Simulation summary

PBE run on ZnSn₃O₄ [#99], external pressure of 3 GPa finished: cell length a = 5.411 Å, lattice parameter c = 4.573 Å, calculated density = 6.021 g cm⁻³, mean nearest-neighbour (NN) spacing = 2.098 Å
MACE-MPA-0+D3(BJ) (machine-learned potential) run on ordered Mg₀.₃₇₅Zn₀.₆₂₅O [#156], -1% (112̄0) biaxial strain finished: average volume per atom = 11.9 Å3/atom
vdW-DF-cx run on Zr2S3Se [P-6m2] (remark: doubtful) finished: density of states within about 0.4 eV of the Fermi energy = 0.260 states/eV per atom
PET-OMat-S (machine-learned potential) run on ScInN2 [Pm], +3% uniaxial strain along [100] finished: energy relative to the unstrained structure = 8.656 meV/atom, uniaxial stress (tension positive) = 7.347 GPa